Simulation summary

According to r2SCAN+rVV10, Pca21-phase HfO$_2$ doped with 3.12% La and 3.12% Gd (cation-site basis) and containing 1.56% compensating O vacancies (O-site basis) (stress-free, one quasi-random Hf30LaGdO63 cell) (remark: not checked against measurements) has an average high-frequency dielectric constant ε$_∞$ of 4.71.
At the ωB97M-V//r2SCAN+rVV10 level, the reaction In* + 3 F* + 2 HI(g) → In vacancy + InFI2(g) + 2 HF(g) at a top In atom (originally bonded to 3 O and 3 F) on fluorinated bixbyite In$_2$O$_3$(111) with 3.4 F/nm² (1.78 nm² cell) (remark: r2SCAN+rVV10 missed its lab check on which materials etch) shows an overall energy of reaction per atom etched of 4.66 eV.
According to r2SCAN+rVV10//rev-vdW-DF2, solid Rh(acac)(C2H4)2 (molecular crystal, space group Pnma, 4 formula units per primitive cell) (remark: the same calculation in rev-vdW-DF2 missed its lab check on differences between like compounds; melting and decomposition are ignored) has a log₁₀(P$_{sat}$/Pa) at 25 °C of -2.5, a log₁₀(P$_{sat}$/Pa) at 50 °C of -1.1, a log₁₀(P$_{sat}$/Pa) at 100 °C of 1.2, a log₁₀(P$_{sat}$/Pa) at 150 °C of 2.9 and a subl. temp. (VP = 1 mmHg) of 399 K.
According to PBEsol on r2SCAN+rVV10 geometries, perovskite BaTiO3 with 1 Sn for Ti in 8 formula units (stress-free, space group R3m, pseudocubic axes a ≤ b ≤ c) (remark: not checked against measurements) has a mean Born dynamical charge of barium in the a direction of 2.80 e, an average Born dynamical charge of Ba along b of 2.80 e, a mean Born effective charge Z*$_{cc}$ of Ba of 2.80 e, a mean Born dynamical charge of titanium in the a direction of 6.04 e, an average Born dynamical charge of Ti along b of 6.04 e and a mean Born effective charge Z*$_{cc}$ of Ti of 6.04 e.
According to r2SCAN on r2SCAN+rVV10 geometries, one CH4 molecule in a-Si:H (10% H, H$_{12}$Si$_{108}$ cell) (at one cell's bottleneck, centred 1 Å from the nearest atom of the undisturbed glass, closest contact H to Si 2.10 Å) (remark: not checked against measurements; a learned potential made the glass; bonds of the glass change; what the saddle joins is unconfirmed; the barrier is only a lower bound for its path; one of the path's saddles is unconfirmed, so the barrier may be too low; a lower path may be missing) has a permeation barrier (highest point on the lowest-barrier path through the glass, relative to the free gas) of 5.15 eV and an E$_a$ for diffusion (highest transition state on the easiest route through the glass vs. the most stable site) of 5.17 eV.
At the ωB97M-V/SMD//B3LYP-D4 level, the fourth transition state in the aqueous cleavage of the Si-O bond of Si(OH)2F-OSiH3 (a cluster model of SiO2) by water (helped by acetic acid) (3 further explicit waters, etchant at 1 mol/L, associative path; at this point: Si-O breaks) shows a Si-O Wiberg bond order (bond to the leaving group) of 0.23, an intrinsic atomic orbital partial charge on the central silicon atom of 1.95 e and a charge of the departing O atom in the intrinsic atomic orbital basis of -0.86 e.
According to r2SCAN, P on Se's site at the coherent twin boundary on (111) in ZnSe (space group No. 216) (a rotation twin, charge -1) (remark: not checked against measurements) has a dopant segregation energy at the site closest to the fault plane, taken from the side of the polar fault with the lower dopant energy, negative values meaning segregation is favored of 0.024 eV and a minimum segregation energy over sites near the planar fault, for the side of the polar fault on which the defect has the lower energy, negative if bound to the fault of 0.006 eV.
At the r2SCAN-D4//ωB97X-D3(BJ) level, the gas-phase dissociation TeMeBr → TeMe + Br (remark: not checked against measurements) shows a BDE at 0 K of 2.20 eV.
At the rev-vdW-DF2//r2SCAN+rVV10 level, the reaction [C4H9O3P]H* + Ru(EtCp)2 → [C4H9O3P]Ru(EtCp)* + EtCpH (Ru(EtCp)2 = bis(ethylcyclopentadienyl)ruthenium) at a full inhibitor layer of butylphosphonic acid (bound by BuPO3H2 + OH* → PC4H10O3* + H2O; 1.4 per nm²), less one molecule per cell, on amorphous WO$_3$ surface bearing 4.1 OH groups per square nanometer, a model of the native oxide on W metal (1.46 nm² cell) (remark: not checked against measurements; one patch of a glass that a learned potential made) shows a transition-state energy relative to the separated reactants of 1.11 eV, an activation barrier from the adsorbed state of 2.30 eV, a final-state energy with products adsorbed, relative to reactants at infinite separation of -0.04 eV and a reaction energy from the separated reactants to the separated products of 1.96 eV.
At the TASK on r2SCAN geometries level, the P63mc phase of GaN incorporating 1.2×10²¹ Si atoms per cm³ in place of 2.78% of its Ga atoms (periodic array of neutral dopants, at the undoped r2SCAN lattice, no spin-orbit coupling) (remark: not checked against measurements) shows a zone-folding-corrected Fermi velocity ratio v$_F$(doped)/v$_F$(undoped band) of 0.99, a Bloch character of the unfolded band at the Fermi energy of 98 %, a proportion of the band's wavefunction weight on Si sites at E = E$_F$ of 0.7 % and a contribution of the replaced host atom to the band at the Fermi surface before doping of 1.0 %.
At the RPBE//r2SCAN+rVV10 level, a full inhibitor layer of pentanenitrile (bound by BuCN → C5H8N* + ½ H2) on clean Ru(0001) surface (1.57 nm² cell, 2.5 molecules per nm²) (remark: r2SCAN+rVV10 missed its lab check on layers' densities and losses) shows a reaction energy per molecule, averaged over the layer of 0.71 eV and a reaction energy for re-adsorption of the most weakly bound molecule of 1.34 eV.
At the rev-vdW-DF2 on r2SCAN+rVV10 geometries level, isolated Co atom on defective free-standing ML GaSe (one V_Se, upper face) (remark: the same calculation in r2SCAN+rVV10 missed its lab check) shows an E$_{ads}$ at the most favorable site, referenced to the isolated atom, positive for binding of 5.21 eV, an E$_{TS}$ (through-sheet penetration, free atom = 0) of -2.59 eV, an energy at the most stable site relative to an adatom on the pristine sheet of -2.89 eV and a saddle-point energy for permeation through the sheet, relative to an adatom on the pristine sheet of -0.27 eV.
At the optB88-vdW//rev-vdW-DF2 level, the reaction HCO* → CH* + O* on Rh(111) (remark: the same calculation in rev-vdW-DF2 missed its lab check) shows a forward barrier E$_a$,fwd, referenced to the adsorbed reactant of 1.32 eV.
According to rev-vdW-DF2//r2SCAN+rVV10, the reaction O-H* + O-Hf(NEtMe)3* → (O)2Hf(NEtMe)2* + HNEtMe (later ligand exchange; following O-H* + Hf(NEtMe)4 → O-Hf(NEtMe)3* + HNEtMe; the grafted Hf is bonded to two O and one OH of the surface) on amorphous HfO$_2$ surface bearing 6.7 OH groups per nm² (1.19 nm² cell) (remark: r2SCAN+rVV10 missed its lab check on barriers; one patch of a glass that a learned potential made) has a forward barrier from the beginning of the reaction path of 0.18 eV and an E$_b$,rev referenced to the adsorbed products of 0.42 eV.
According to r2SCAN, Al migration by the vacancy mechanism in TaN (space group P-6m2) (on N's site, paired with a vacancy of N) (remark: this method missed its lab check; may not be converged with the cell's size; an upper bound) has an E$_a$ for diffusion at constant c$_v$ of 3.32 eV.
According to ωB97M-V/SMD//B3LYP-D4, the third transition state in the aqueous cleavage of the Si-N bond of SiF3-NHSiH3 (a cluster model of silicon nitride) by water (helped by acetic acid) (3 further explicit waters, etchant at 1 mol/L, associative path; at this point: 2 H transfers) has a Si-N Wiberg bond order (bond to the leaving group) of 0.61, an intrinsic atomic orbital partial charge on the central silicon atom of 1.98 e and a charge of the departing N atom in the intrinsic atomic orbital basis of -1.08 e.
At the r2SCAN-D4//ωB97X-D3(BJ) level, the precomplex for the vapor-phase conversion of Al(CH$_3$)$_3$ and Si(OH)(OSiH$_3$)$_3$ into Al(OSi(OSiH$_3$)$_3$)(CH$_3$)$_2$ and CH$_4$ (singlet; second reactant: a molecular model of a lone silanol; surface modeled: silica) (remark: not checked against measurements) shows a relative enthalpy at 298 K (vs. separated reactants) of -75.1 kJ mol⁻¹.
According to rev-vdW-DF2, Ni(Me-amd)2 adsorbed on Ni-terminated δ-Ni2Si(100) (axes b < a < c) (Me-amd: N,N'-dimethylacetamidinate) (remark: this method missed its lab check on binding energies) has a harmonic ΔG$_{ads}$ at 200 °C, 10 Pa of -2.60 eV, a harmonic ΔG$_{ads}$ at 300 °C, 10 Pa of -2.25 eV and a harmonic ΔG$_{ads}$ at 400 °C, 10 Pa of -1.90 eV.
According to PBEsol + Boltzmann transport with electron-phonon scattering, L10 GaTi (remark: the same calculation in r2SCAN missed its lab check on Hall coefficients for a constant mean free path) has an ordinary R$_H$ at 295 K (H ∥ a, low-field limit, negative if electron-like) of -0.377 ×10⁻¹⁰ m³/C, a low-field ordinary Hall coeff. (295 K, B ∥ c, n-type negative) of -0.415 ×10⁻¹⁰ m³/C, an ordinary Hall coefficient R$_0$ in the weak-field limit at 295 K, averaged over directions (negative for electron-like carriers) of -0.390 ×10⁻¹⁰ m³/C and a 295 K Hall mobility calculated from directional means (phonon scattering only) of 2.6 cm2/V·s.
According to DD-PBE0 on HSE06 geometries, an O monovacancy next to H at an interstitial site (V$_{O}$–H$_{i}$) in monoclinic ZrO$_2$ (space group No. 14) (charge -2, spin 1/2, on the O site with 4 Zr at a mean 2.21 Å, about C1 symmetry, nucleus: Zr with 6 O at 2.11 to 2.29 Å, with the most spin) (remark: hardly checked against measurements for such a metal; much of the isotropic part may be the PAW potential's error; the isotropic part is numerically unsure by about 3 MHz; the orbital term is left out, and may be large; the isotropic part lacks core polarization) has an isotropic ⁹¹Zr HFCC of 36.9 MHz.
At the r2SCAN+rVV10 level, the etch step HCl(g) → Cl (on 1 Ti) + H (on 1 O) (HCl splitting its H-Cl bond, starting over Ti and O) on hydroxylated anatase TiO$_2$ (001) surface, 4.7 terminal OH nm⁻² (1.28 nm² cell) shows a zero-point correction to the activation barrier from the adsorbed state of -0.06 eV, a difference in zero-point vibrational energy between the transition state and the separated reactants of -0.02 eV, a zero-point vibrational energy correction to the adsorption energy before reaction of 0.04 eV and a zero-point correction to ΔE$_r$, infinitely separated reactants to product of 0.11 eV.
At the r2SCAN+rVV10//rev-vdW-DF2 level, TiCl$_4$* dissociation to TiCl$_3$* + Cl* on the (110) face of the γ phase of TiAl, Al-terminated (remark: this method puts whole depositions too far uphill; the energy of spin polarization is rev-vdW-DF2's; the slab's lower magnetic state isn't used) shows a reaction energy for separately adsorbed reactants and products of 0.56 eV.
At the r2SCAN+rVV10//rev-vdW-DF2 level, BHCl2 adsorbed on Mo(110) (remark: the same calculation in rev-vdW-DF2 missed its lab check) shows a chemisorption or physisorption energy (negative if bound) of -2.64 eV and a formation energy referenced to gas-phase HCl, BH$_3$ and H$_2$ of -4.41 eV.
According to ωB97X-D3(BJ), gaseous GaF3(PMe3)⁻ (doublet, in loosely held pieces, anion of: trifluoro(trimethylphosphine)gallium) has a minimum internuclear distance r$_{min}$(Ga–F) of 1.826 Å and a Ga–P distance of 4.770 Å.